Task: estimate the PBEsol+D3(BJ) result for LuAlH4F2 in I4/mmm.
Answer: electron band mass 0.72 m₀

Q: What does r²SCAN give for the V_Se[0] defect (site 8 of 8) in tantalum tungsten molybdenum selenide TaWMo2Se8 in Cm, #8 (24-atom cell)?
A: The N(E) within ~0.4 eV of EF is 0.181 states/eV per atom.